Computed values

HSE06 + spin-orbit coupling run on GaSb/AlAsSb (Sb fraction 0.5) heterojunction, strained to GaSb (001) finished: electron barrier from the first layer into the second = 0.116 eV, hole barrier from the first layer into the second = 0.614 eV, calculated first layer's gap = 0.589 eV, calculated second layer's gap = 1.320 eV
a dielectric-dependent hybrid + spin-orbit coupling run on β-Ga₂O₃/β-AlIn₀.₅Ga₀.₅O₃ heterojunction, strained to β-Ga₂O₃ (001) finished: electron barrier from the first layer into the second = 0.167 eV, calculated first layer's gap = 5.041 eV, calculated second layer's gap = 5.142 eV
HSE06 + spin-orbit coupling run on In₀.₇₅Al₀.₂₅As₀.₆₂₅P₀.₃₇₅/InP heterojunction, strained to InP (001) finished: electron barrier from the first layer into the second = -0.042 eV, hole barrier from the first layer into the second = 0.192 eV, calculated first layer's gap = 1.234 eV, calculated second layer's gap = 1.384 eV
a dielectric-dependent hybrid + spin-orbit coupling run on LaScO₃/KNb₀.₅Sb₀.₅O₃ heterojunction, strained to BiAl₀.₂₅Sc₀.₇₅O₃ (001) (remark: this method failed a lab check: barrier for electrons) finished: electron barrier from the first layer into the second = -1.994 eV
HSE06 + spin-orbit coupling run on In₀.₁₂₅Al₀.₁₂₅Ga₀.₇₅As/In₀.₄₃₇₅Al₀.₅₆₂₅As₀.₀₆₂₅P₀.₉₃₇₅ heterojunction, strained to GaAs (001) finished: electron barrier from the first layer into the second = 0.150 eV, hole barrier from the first layer into the second = 0.718 eV, calculated first layer's gap = 1.280 eV, calculated second layer's gap = 2.147 eV
HSE06 + spin-orbit coupling run on AlN/In₀.₁₂₅Al₀.₅Ga₀.₃₇₅N heterojunction, strained to AlN (0001) finished: electron barrier from the first layer into the second = -1.356 eV, calculated first layer's gap = 5.636 eV, calculated second layer's gap = 3.526 eV
a dielectric-dependent hybrid + spin-orbit coupling run on CaTiO3/Sr0.5Pb0.5TiO3 on NaTaO3(001) (remark: this method failed a lab check: barrier for electrons) finished: electron barrier from the first layer into the second = -0.256 eV
HSE06 + spin-orbit coupling run on GaAs0.6875Sb0.3125/In0.1875Al0.8125As on GaAs0.6875Sb0.3125(001) finished: electron barrier from the first layer into the second = 0.316 eV, hole barrier from the first layer into the second = 0.762 eV, calculated first layer's gap = 0.819 eV, calculated second layer's gap = 1.897 eV
HSE06 + spin-orbit coupling run on Ge/GaAsP (P fraction 0.5625) heterojunction, strained to Ge (110) (remark: this method failed a lab check: barrier for electrons) finished: electron barrier from the first layer into the second = 0.197 eV
HSE06 + spin-orbit coupling run on ZnMgSe (Zn fraction 0.3125)/ZnSeTe (Te fraction 0.4375) heterojunction, strained to InP (001) finished: electron barrier from the first layer into the second = -0.020 eV, hole barrier from the first layer into the second = -1.090 eV, calculated first layer's gap = 2.995 eV, calculated second layer's gap = 1.885 eV
HSE06 + spin-orbit coupling run on InAlAs (In fraction 0.3125)/InP heterojunction, strained to InP (110) finished: electron barrier from the first layer into the second = -0.400 eV, hole barrier from the first layer into the second = 0.152 eV, calculated first layer's gap = 1.633 eV, calculated second layer's gap = 1.384 eV
HSE06 + spin-orbit coupling run on In₀.₅₆₂₅Ga₀.₄₃₇₅As₀.₁₂₅P₀.₈₇₅/AlGaAs (Al fraction 0.5625) heterojunction, strained to GaAs (001) finished: electron barrier from the first layer into the second = 0.312 eV, hole barrier from the first layer into the second = -0.030 eV, calculated first layer's gap = 1.674 eV, calculated second layer's gap = 1.956 eV
HSE06 + spin-orbit coupling run on Al₀.₀₆₂₅Ga₀.₉₃₇₅As₀.₁₈₇₅P₀.₈₁₂₅/GaAsP (P fraction 0.625) heterojunction, strained to Al₀.₇₅Ga₀.₂₅P (001) finished: electron barrier from the first layer into the second = 0.031 eV, hole barrier from the first layer into the second = -0.186 eV, calculated first layer's gap = 2.090 eV, calculated second layer's gap = 1.935 eV
HSE06 + spin-orbit coupling run on InAs0.125P0.875/InP on InP(110) finished: electron barrier from the first layer into the second = 0.035 eV, hole barrier from the first layer into the second = 0.105 eV, calculated first layer's gap = 1.244 eV, calculated second layer's gap = 1.384 eV
HSE06 + spin-orbit coupling run on Cd0.375Mg0.625S/MgS0.875Te0.125 on GaAs(110) finished: electron barrier from the first layer into the second = 0.595 eV, hole barrier from the first layer into the second = -0.531 eV, calculated first layer's gap = 3.375 eV, calculated second layer's gap = 3.440 eV
HSE06 + spin-orbit coupling run on In₀.₀₆₂₅Al₀.₅₆₂₅Ga₀.₃₇₅Sb/AlGaSb (Al fraction 0.6875) heterojunction, strained to GaSb (001) finished: electron barrier from the first layer into the second = 0.041 eV, hole barrier from the first layer into the second = 0.076 eV, calculated first layer's gap = 1.219 eV, calculated second layer's gap = 1.335 eV
HSE06 + spin-orbit coupling run on ZnCdSe (Zn fraction 0.125)/HgMgSe (Hg fraction 0.5) heterojunction, strained to GaSb (001) finished: electron barrier from the first layer into the second = -0.114 eV, hole barrier from the first layer into the second = 0.057 eV, calculated first layer's gap = 1.415 eV, calculated second layer's gap = 1.359 eV
HSE06 + spin-orbit coupling run on GaAsP (P fraction 0.1875)/GaAsP (P fraction 0.0625) heterojunction, strained to In₀.₂₅Al₀.₇₅P (001) finished: electron barrier from the first layer into the second = -0.067 eV, hole barrier from the first layer into the second = -0.078 eV, calculated first layer's gap = 1.596 eV, calculated second layer's gap = 1.451 eV
HSE06 + spin-orbit coupling run on In₀.₁₂₅Al₀.₆₈₇₅Ga₀.₁₈₇₅N/AlGaN (Al fraction 0.8125) heterojunction, strained to AlN (101̄0) finished: electron barrier from the first layer into the second = 0.703 eV, calculated first layer's gap = 3.904 eV, calculated second layer's gap = 5.137 eV
a dielectric-dependent hybrid + spin-orbit coupling run on Sr₀.₅Pb₀.₅TiO₃/PbHf₀.₂₅Ti₀.₇₅O₃ heterojunction, strained to SrTiO₃ (001) (remark: this method failed a lab check: barrier for electrons) finished: electron barrier from the first layer into the second = -0.099 eV
HSE06 + spin-orbit coupling run on Hg₀.₁₈₇₅Cd₀.₈₁₂₅S₀.₆₂₅Se₀.₃₇₅/CdSSe (Se fraction 0.9375) heterojunction, strained to ZnTe (001) finished: electron barrier from the first layer into the second = 0.160 eV, hole barrier from the first layer into the second = -0.076 eV, calculated first layer's gap = 1.329 eV, calculated second layer's gap = 1.413 eV
HSE06 + spin-orbit coupling run on GaAs0.625Sb0.375/AlAs0.6875Sb0.3125 on GaAs0.625Sb0.375(110) finished: electron barrier from the first layer into the second = 0.334 eV, hole barrier from the first layer into the second = 0.512 eV, calculated first layer's gap = 0.757 eV, calculated second layer's gap = 1.603 eV
HSE06 + spin-orbit coupling run on InAlP (In fraction 0.75)/InAlP (In fraction 0.25) heterojunction, strained to GaAs (001) finished: electron barrier from the first layer into the second = -0.242 eV, hole barrier from the first layer into the second = 0.288 eV, calculated first layer's gap = 2.002 eV, calculated second layer's gap = 2.049 eV
a dielectric-dependent hybrid + spin-orbit coupling run on LaAl₀.₅Sc₀.₅O₃/SrZr₀.₅Sn₀.₅O₃ heterojunction, strained to GdScO₃ (001) (remark: this method failed a lab check: barrier for electrons) finished: electron barrier from the first layer into the second = -0.089 eV